r2SCAN meta-GGA predicts that an O atom (neighbours Ga at 1.78 Å (which has 4 O), Ga at 1.83 Å (6 O); 3.28 Å from the defect) at an O vacancy holding one H (charge +1; as H on metal; the missing O was bonded to 3 Ga; nearest metals Ga at 1.6 Å, Ga at 1.9 Å, Ga at 3.0 Å, Ga at 3.2 Å and Ga at 3.6 Å) in amorphous ternary oxide containing gallium and zinc in a mole ratio of 5 to 1 (remark: such values missed their lab check; a learned potential made the glass; includes a lasting rearrangement of the glass; the sign means little, as η is near 1) has a ¹⁷O QCC (C_Q) of -4.25 MHz and an electric field gradient asymmetry parameter of 0.95.
HISS gives an O dangling bond (backed by two Al) with F in place of the O near the interface of amorphous Al2O3 on monolayer WSe2 (1.5 Å into the amorphous Al2O3 from interface 1) (remark: one site in one model; shallow levels aren't counted) an equilibrium defect charge for any Fermi-level position within the band gap of monolayer WSe2 of 0.00 e.
r²SCAN on HSE06 geometries gives Mg-site Tc (Tc_Mg) in B1 magnesium oxide (charge 0, spin 1/2, about D4h symmetry, nucleus: O with 5 Mg at 2.07 to 2.12 Å and 1 Tc at 2.15 Å, 2.15 Å from the atom with the most spin, mean of 4 alike) (remark: in a test radical the isotropic part was over 25% off the all-electron value) an isotropic part of the ¹⁷O hyperfine tensor of -5.10 MHz and a ¹⁷O dipolar hyperfine coupling T (A∥ = a_iso + 2T) of -6.01 MHz.
r²SCAN+rVV10 predicts that one adsorbed Au atom on a (111)-oriented Cu substrate compressed by 1.5% along both in-plane directions (remark: not checked against measurements) has an activation energy for adatom hopping along the easiest direction of 0.053 eV.
r2SCAN meta-GGA predicts that ZrN (space group Fm-3m) (in hydrostatic tension) has a lowest acoustic tensor eigenvalue ρv² at 4% average linear strain of 105.6 GPa and a lowest acoustic tensor eigenvalue ρv² at 6% average linear strain of 68.3 GPa.
harmonic transition-state theory on rev-vdW-DF2 gives the surface step Si2H6* + F* → SiH3SiH2* + HF* on the Si/Ti-terminated (131) surface of C54 TiSi2, indexed with a < b < c (remark: this method missed its lab check on barriers) a log10 of the site-normalized forward rate constant in s⁻¹ at unit coverages, 200 °C of -9.3, a log10 of the site-normalized forward rate constant in s⁻¹ at unit coverages, 300 °C of -5.5 and a log10 of the site-normalized forward rate constant in s⁻¹ at unit coverages, 400 °C of -2.8.
PBEsol (partly with r²SCAN force constants) + T-matrix and Boltzmann transport gives substitutional Ir (Ir_C) in carbon (C) (space group Fd-3m) (charge -1, no free-carrier scattering, 1e20 defects/cm³) (remark: the same calculation in r2SCAN missed its lab check on dopants that give free carriers; from a small supercell, whose images affect the defect strongly; the force constants are rough) a lattice thermal conductivity (LTC) at T = 200 K of 393 W/m-K, a lattice thermal conductivity (LTC) at T = 400 K of 356 W/m-K and a lattice thermal conductivity (LTC) at T = 600 K of 342 W/m-K.
DD-r²SCAN predicts that Ga-site Au (Au_Ga) in CuAu-I ordered InGaAs2 (an ordered alloy, in its lowest form at each charge) (remark: the spin is unsure; not checked against measurements) has an algebraically smallest eigenvalue of Pij, the elastic dipole tensor, in the 0 charge state (positive if the crystal expands) of -5.2 eV, an intermediate principal elastic dipole component, charge 0 (sign convention: positive = expansive) of 4.0 eV and an elastic dipole tensor, max. principal value (q = 0, > 0 for expansion) of 4.0 eV.
DFT (PBEsol) gives one excess Ag atom in cobalt disilicide (CoSi2) (space group Fm-3m) (having taken the site of one Co, which it pushed off) (remark: not checked against measurements) a relative formation energy of Ag (most stable site = 0) under extreme Co-rich conditions, at which a native defect forms at no energy cost of 0.11 eV, a relative formation energy of Ag (most stable site = 0) under extreme Si-rich conditions, at which a native defect forms at no energy cost of 0.97 eV and a formation energy relative to the most stable Ag site, at the midpoint of the chemical potential range of 0.54 eV.
r2SCAN meta-GGA predicts that interstitial O near the interface of HfO2/SiO2 on Si0.5Ge0.5(001) strained to Si (0.1 Å into the amorphous SiO2 from interface 1, the upper (001) face of Si0.5Ge0.5 against SiO2, bonded to 2 Si at charge 0, bonded to 2 Si at charge -2, Fermi level at the VBM of Si0.5Ge0.5, against O2 molecules) (remark: one site in one model; the defect moves or rebonds away from this site; not converged with the cell's size; not checked against measurements) has a defect formation energy in charge state 0 of -4.04 eV and a defect formation energy in charge state -1 of -2.53 eV.
r²SCAN+rVV10 gives an Al atom (bonded to 3 C, and to O of the surface) of intact adsorbed AlEt3 on dried amorphous SiO2, with strained, exposed Si and 1.4 free OH per nm² (coverage 0.69 per nm²) (remark: one small patch, and a learned potential made the glass; the surface is metastable, as it has a lower form; at best metastable, as a reacted form is lower) a smallest bonded Al–C distance of 1.98 Å, a distance from Al to its farthest bonded C neighbor of 1.99 Å, an Al(adsorbate)-O(surface) bond distance of 2.05 Å and a Δz above the uppermost heavy atom of the adsorbate-free surface of 0.9 Å.
rev-vdW-DF2//r²SCAN+rVV10 predicts that the reaction Hf(PMe3)* + 4 F* → Hf vacancy + HfF4(PMe3)(g) at a top Hf atom (originally bonded to 6 F; already out on the surface, 6.3 Å from its lattice site) on fluorine-terminated m-HfO2(-111) with a F surface density of 18.3 nm⁻² (in a rebuilt form of the surface, 1.31 nm² cell) (remark: not checked against measurements; a state may be metastable; the surface has many rebuilt forms, and lower ones may exist; the surface is metastable, as it has a lower form) has a desorption energy of the etching product of 2.64 eV.